Calculated properties

r²SCAN gives VSn2PtS8 (Cm) a density of states within about 0.4 eV of the Fermi level of 0.209 states/eV per atom, a spin polarisation near the Fermi level of 57.80 % and a largest spin moment on one atom of 1.160 μB. LDA gives the (11-20) surface of Au2InSn (R3m) (7.9 Å film) a work function of 4.44 eV. HSE06 predicts that triclinic Ag2PdCoF6 (P-1, triclinic) has a largest spin moment on one atom of 2.749 μB. HSE06+D3(BJ) gives phosphorus replacing sulfur (P_S) (site 5 of 6) in trigonal WVS3Te (P3m1, trigonal) (substituted fraction x = 1/18) (remark: doubtful: the run may have ended in a false, metastable or unconverged electronic or spin state) a net spin moment of the cell of 3.041 μB. HSE06 gives LiMg2ScTe4 (Fmm2) a calculated band gap of 3.05 eV. r²SCAN predicts that a neutral zinc-site vacancy (V_Zn) (site 1 of 3) in monoclinic Cd3Zn3S4Te2 (Cm, monoclinic) (calculated in a cell of 36 atoms) (remark: doubtful) has a calculated widest gap near the Fermi level of 0.556 eV and a calculated gap between filled and empty levels of 0.413 eV. TPSS predicts that NaF3 (R-3m) has an electron effective mass of 1.89 m_e. SOGGA predicts that the (001) surface plane of orthorhombic AlSiP3 (Pnma, orthorhombic) (slab thickness = 12.1 Å) has an electron affinity of 4.64 eV. HSE06 predicts that a film with its surfaces parallel to the (10-10) planes of MgPdGa (slab thickness of about 8 Å, indexed in the ordered cell, Ga atoms nearest the surface replaced with Y) has a density of states within about 0.2 eV of the Fermi level of 0.408 states/eV per atom. HSE06 gives arsenic replacing silicon (As_Si) (next to 3 Ru, 4 Sc and 2 Ti) in monoclinic Sc2TiRu3Si3 (Cm, monoclinic) (substituted fraction x = 1/9) a substitution energy of -0.24 eV. r²SCAN gives monoclinic Sc6GeTe5 (C2/m, monoclinic) a density of states within about 0.4 eV of the Fermi level of 0.550 states/eV per atom, a shear modulus (Hill average) of 37.46 GPa, a Young's modulus (Hill average) of 94.17 GPa, a Poisson's ratio (Hill average) of 0.257, a longitudinal speed of sound in a polycrystal of 4.586 km/s and a transverse speed of sound in a polycrystal of 2.623 km/s. HSE06 gives the (100) surface plane of tetragonal ScNi2Al2 (P4/nmm, tetragonal) (slab thickness = 3.8 Å) a density of states within about 0.2 eV of the Fermi level of 0.490 states/eV per atom.